wurtzite GaN in P63mc, C on Ga's site next to Mg on Ga's site by HSE06 hybrid DFT -> association energy (energy cost of separating the pair) for Fermi level at the valence band maximum 1.31 eV, association energy (energy cost of separating the pair) for Fermi level in the middle of the gap 0.66 eV, association energy (energy cost of separating the pair) for Fermi level at the conduction band minimum 0.66 eV, association energy (energy cost of separating the pair) for neutral pair from neutral constituents 3.73 eV
Mg2GeO4 in Imma, Li incorporated on the Mg sublattice (Li_Mg), 4e position (0, 0.25, 0.64), grown under conditions most conducive to this defect by r2SCAN with HSE06 band edges (remark: further charges may be stable) -> formation energy ΔEf with the Fermi level at the center of the bandgap 0.76 eV
ordered GeTe0.2Se0.8(101) surface in C2/m, outermost layer Ge5TeSe4, subsurface Ge5TeSe4 by r2SCAN meta-GGA -> direction-averaged surface stress (tensile positive) -1.1 N/m
MoV2Te6 in C2/m by r2SCAN+rVV10 -> exfoliation energy normalised by in-plane area 24.0 meV/Å², exfoliation energy E_exf 94 meV atom⁻¹, N(EF) of the monolayer 0.44 per eV per atom, monolayer WF 5.00 eV, vertical distance between the top and bottom atoms of a layer 3.67 Å